First-principles data

1. HfMoGe4 (No. 12), with the lattice vectors of NbMoGe4: DFT-r2SCAN calculated electronic band gap 0.0 eV
2. SiC (P3m1), +1.5% uniaxial strain along [11-20]: DFT-HSE06 unit-cell parameter a 3.078 Å, lattice parameter c 12.55 Å, ρ 3.204 g cm⁻³, average nearest-neighbor distance 1.883 Å, minimum distance from C to its nearest neighbors 1.882 Å, first-shell C bond distance (max.) 1.895 Å; vs experiment: unstrained SiC (4H, P63mc): density 3.21 g/cm³
3. LaRu2Al2 (No. 139), with the lattice vectors of LaRu2Ga2: DFT-HSE06 calculated electronic band gap 0.0 eV
4. Sr2Ge (Fm-3m): DFT-r2SCAN calculated smallest direct gap 0.551 eV
5. CsKAuSb (No. 40): DFT-PBEsol (remark: doubtful) static dielectric constant κ 14
6. In3NPAs (No. 156), at a pressure of 1 GPa: DFT-r2SCAN electronic density of states near the Fermi level (within about 0.2 eV) 0.098 states/eV per atom
7. Nb2Pb (No. 139): PET-OMat-S (machine-learned potential) formation energy per atom 0.2 eV atom⁻¹
8. Ca2Zn3STe4 (No. 160): DFT-HSE06 effective mass of electrons 0.17 m_e